formula  space group  system  expt.  method  ε(0)
Al2SnO5  Cmcm  -  -  GGA-PBEsol  13.7
tetragonal Li2Mg2AsP  P-4m2  superlattice, 1/1 stacking  -  GGA-PBEsol  12.0
monoclinic ordered ZnS0.25Se0.75  Cm  -1.5% equibiaxial strain in (001), other strain components zero  -  r²SCAN  8.9
Mg3PCl3  Pm-3m  -  -  GGA-PBEsol  14.2
Sr2H3Br  P-3m1  on the lattice of Ba2H3Br  -  SOGGA  20.7
orthorhombic Sr2PtO4  Cmmm  in the Ca2PtO4 lattice  -  r²SCAN  11.3
tetragonal Na2HgSe2  I4/mmm  -  -  N12  8.0
monoclinic Ba3NF3  P2_1/m  -  -  GGA-PBEsol  33.3
rhombohedral AgNaSn2Br6  R3  -  -  GGA-PBEsol  27.8
MgZn3SeTe3  R3m  -  -  GGA-PBEsol  10.3
SiO2  I-42d  +1% uniaxial strain along [110]  unstrained SiO2 (amorphous): static permittivity = 3.78 (298 K)  r²SCAN  3.8
orthorhombic YSF  Pnma  (001)-plane biaxial strain: -3%  -  r²SCAN  11.0